Calculated properties

## the reaction Al(C2H5)3* + ScCl3* → Al(C2H5)3Cl* + ScCl2* on Al/Sc-terminated Al3Sc(111)
rev-vdW-DF2 results
remark: the saddle is only one stage's, and another may be higher; DFT didn't follow the whole path
Sc-Cl distance in the transition state (breaking bond): 3.72 Å
Al-Cl distance in the transition state (forming bond): 2.22 Å
magnitude of the transition state's imaginary frequency (rigid slab): 47 cm-1
net Bader charge on the adsorbate in the transition state: -0.74 e
zero-point correction to the forward barrier: -0.01 eV